Ta3BC2 (Cmcm, no. 63) / r2SCAN / bulk modulus 317 GPa
In2C3Te3 (P3m1, no. 156) / r2SCAN+rVV10 / bulk modulus 47 GPa
Pd4Ba5S (P42/mmc, no. 131) / PBEsol / bulk modulus 36 GPa
Sc4As3Te (P63/mmc, no. 194) / r2SCAN / bulk modulus 85 GPa
Nb2HfC3 (P4/nmm, no. 129) / r2SCAN / bulk modulus 288 GPa
Co8Sn (I4/mmm) / r2SCAN / bulk modulus 180 GPa
NbO2 (niobium(IV) oxide) (P21/c, no. 14) / r2SCAN / bulk modulus 229 GPa [expt.: NbO2 (I41/a): bulk modulus = 235 GPa]
K2NiTiO4 (Pca21) / r2SCAN+U / bulk modulus 53 GPa
TaInTl2Se4 (I-42m, no. 121) / r2SCAN+rVV10 / bulk modulus 26 GPa
Sc2(CN2)3 (scandium carbodiimide) (R-3c, no. 167) / r2SCAN+rVV10 / bulk modulus 87 GPa
SnIn3O6 (P-1, no. 2) / r2SCAN+rVV10 / bulk modulus 152 GPa
TaLaLiKO5 (P4/nmm, no. 129) / r2SCAN / bulk modulus 78 GPa